DFT results

Experimentally, Co3Si (phase not stated) has a band gap of 0 eV (metallic, no gap). Within r2SCAN, Co3Si (#140) is found to have a calculated VBM–CBM gap of 0.00 eV.
Within r2SCAN+D3(BJ)-ATM, the (010) face of Sc3Cu (#62) (13.0 Å film) is found to have a calculated VBM–CBM gap of 0.00 eV.
Within PBEsol, the (100) surface of MgCd4O5 (I-4) (3.9 Å film) is found to have a calculated VBM–CBM gap of 0.83 eV.
The (100) face of Cs2VF4 (#139) (6.3 Å film) was studied in HSE03 (remark: not the ground state), where its calculated VBM–CBM gap equals 1.35 eV.
Within PBEsol, Cd6Se5Te (#157) is found to have a calculated VBM–CBM gap of 0.51 eV.
The (10-10) surface of Y3RhIn2Al3 (P-62m) (6.2 Å film) was studied in PBEsol+DMFT, where its calculated VBM–CBM gap equals 0.00 eV.
Na2AlF5 (#12) was studied in r2SCAN, where its calculated VBM–CBM gap equals 7.38 eV.
HfTi4W (#65) was studied in HISS, where its calculated VBM–CBM gap equals 0.00 eV.
Within BEEF-vdW, Pb3STe2 (#12) is found to have a calculated VBM–CBM gap of 0.62 eV.
In the lab, SnS (Pnma) shows a band gap of 1.06 eV (single crystal, 300 K, indirect, XPS and IPES). Within M06-SX, stannous sulfide (#11) is found to have a calculated VBM–CBM gap of 0.87 eV.
Within HSE06, Ca3Au9Sn2 (#12) is found to have a calculated VBM–CBM gap of 0.00 eV.
Within HSEsol, the (100) surface of AgCuAl2Te4 (I-42m) (15.2 Å film) is found to have a calculated VBM–CBM gap of 1.25 eV.
The (110) face of BaPtPdAl2 (#67) (6.7 Å film) was studied in HISS, where its calculated VBM–CBM gap equals 0.00 eV.
As measured, bulk GaN (wurtzite, P63mc) has a band gap of 3.44 eV (300 K). The (110) face of rock-salt gallium mononitride (7.5 Å film) was studied in r2SCAN, where its calculated VBM–CBM gap equals 0.00 eV.
The (001) face of MnCo8 (#139) (3.5 Å film) was studied in PBEsol+DMFT, where its calculated VBM–CBM gap equals 0.00 eV.
Within HSE06, the (001) face of Y2OS2 (#14) (13.4 Å film) is found to have a calculated VBM–CBM gap of 3.55 eV.